First-principles data

## RbReO4 (I41/a), (001) surface
r2SCAN+rVV10 results
ionization potential: 7.80 eV

## F6 Ir1 Tl2 (P-3m1)
r2SCAN results
density: 8.07 g cm⁻³
decomposition energy ΔE_d (compound minus competing phases): -55 meV/atom
cohesion energy: 3.74 eV atom⁻¹

## La5IrS4 (I4/m)
r2SCAN results
net magnetic moment μ: 0.00 μB per atom

## ordered CuGaTe₀.₅S₁.₅ (C2)
r2SCAN+rVV10 results
compression modulus: 79 GPa